{"formula": "K₂Ag₂SeTe", "sg": "P-6m2, #187", "xc": "HSE06 hybrid DFT", "electron effective mass m* [mₑ]": 0.14}
{"formula": "ZrTaFe₂", "sg": "P4/mmm, #123", "xc": "DFT-LDA", "DOS within ~0.2 eV of EF [states/eV per atom]": 0.829, "mean Fermi velocity ⟨vF⟩ [10⁵ m/s]": 2.917, "spin polarization near the Fermi level [%]": 57.22, "highest spin magnetic moment among all atomic sites [μ_B]": 0.640}